Compound & Symmetry & Theory & Remark & Energy of mixing from Bi4Se3O4 and As4Se3O4 in the Amm2 structure [meV/atom] \\
\hline
BiAs3Se3O4 & Amm2 & PBEsol+D3(BJ) & doubtful: it includes the strain energy of another functional's geometry & 19.02 \\
Bi3AsSe3O4 & Amm2, orthorhombic & GGA-PBEsol & doubtful: the cell and its end members may not have kept one structure & -12.49 \\